Within r2SCAN+rVV10, the reaction Zn(Me2amd)2* → Zn vacancy + Zn(Me2amd)2(g) (Me2amd = N,N'-dimethylacetamidinate) at a top Zn atom (originally bonded to 4 F and 1 O) on fluorinated wurtzite ZnO(10-10), with 11.9 F per nm² (1.34 nm² cell) (remark: not checked against measurements; the surface is metastable, as it has a lower form) is found to have a desorption energy (E_des) of the etch product of 3.72 eV.